Task: estimate the PET-OMat-S (machine-learned potential) result for PdCu₂AuSn₂ [I4mm].
Answer: G_VRH 23.85 GPa, E_VRH 65.94 GPa, elastic stiffness constant C11 117.5 GPa, elastic stiffness constant C12 77.98 GPa, elastic stiffness constant C13 80.94 GPa and elastic stiffness constant C33 127.1 GPa